- Hf6C2N3 (space group P-31m), dilute V solute: DFT (PBEsol) solution energy of V on the Hf site 1.16 eV, ΔH$_{sol}$(V on Hf site) at saturation 1.31 eV, volume change per V atom substituting for Hf -6.0 Å3